Computed values

## CrSi2-type niobium digermanide
DFT-r2SCAN results
atomic volume: 16.2 Å^3/atom

## Bi2SSe2, neutral vacant Se site (Vac_{Se}) (3-fold site) in a sheet, 35-atom supercell
DFT-HSE06 results
remark: doubtful
valence band maximum below the vacuum level: 5.98 eV

## Hf5GaSb3 [P63/mcm]
r2SCAN+SOC results
DOS within ~0.4 eV of EF: 0.356 states/eV per atom

## Hf4S2Se5Te [Pm], neutral Se vacancy (site 2 of 5), 48-atom cell
rVV10 results
remark: doubtful
M_tot per cell: 0.455 μ_B
maximum atom-resolved spin moment: 0.042 μ_B

## Hf2Si2Ti [P4/mbm, tetragonal]
DFT-PBEsol results
DOS within ~0.4 eV of EF: 0.782 states/eV per atom

## Ba2CuO8P2(0 0 1) [C2/m, monoclinic], film 6.6 angstroms in thickness
DFT-PBEsol results
remark: not the ground state
valence band maximum below the vacuum level: 5.02 eV

## Mo2TaW5 [I4/mmm, tetragonal], neutral vacant W site (Vac_{W}) (next to 8 W), 32-atom cell, chemical potentials of the pure elements
LAK results
remark: doubtful: it includes the strain energy of another functional's geometry
energy of formation: 4.30 eV

## Hf3MnIr2 [P4/mmm], (110) surface, 9.2 Å film
mBEEF results
DOS within ~0.2 eV of EF: 0.481 states/eV per atom
spin polarisation in the vicinity of the Fermi level: -17.83 %
maximum atom-resolved spin moment: 3.771 μ_B

## trigonal selenium [P3_121, trigonal], substitutional Mo atom (Mo_{Se}), Mo doping level: 5.56%
PBEsol+DMFT results
maximum long-time d-shell magnetic moment in the paramagnetic phase: 1.734 μ_B
max. d-shell μ_inst: 2.354 μ_B

## Ca7In3O2 [Cmmm, orthorhombic], neutral vacant O site (Vac_{O}), 24-atom supercell
DFT-PBEsol results
remark: doubtful: it relaxed to a cell whose proportions differ from the given one's by over 8%
DOS within ~0.4 eV of EF: 0.439 states/eV per atom

## ordered Ge0.5Si2.5C(11-20) [P3m1, trigonal], film 8.4 angstroms in thickness
DFT-r2SCAN results
valence band maximum below the vacuum level: 4.69 eV

## Ga4Pt6Sr [P-6m2, hexagonal]
DFT-r2SCAN results
cell length a: 7.321 Å
unit cell dimension c: 3.966 Å

## Fe9Hf2Zr [R-3m, rhombohedral], Ti on the Zr site (Ti_{Zr}), 1 in every 4 substituted
DFT-r2SCAN results
remark: doubtful
cell length a: 4.937 Å
unit cell dimension c: 23.85 Å
⟨d⟩ from the doped site to its 20 NNs: 3.087 Å
ΔV/V (per-atom volumes): -0.442 %

## Hf2O6Ti(0 0 1) [P4_2/mnm, tetragonal], film 4.7 angstroms in thickness
DFT-r2SCAN results
calculated band gap: 2.63 eV

## TlPO4 (thallium(III) phosphate) [Cmcm, orthorhombic], Cd on the Tl site (Cd_{Tl}), 1 in every 6 substituted
DFT-r2SCAN results
substitution energy E_sub: 0.13 eV

## B6PAs3Sb2 [P3m1], neutral O interstitial, 48-atom cell
DFT-r2SCAN results
maximum host-atom displacement: 0.436 Å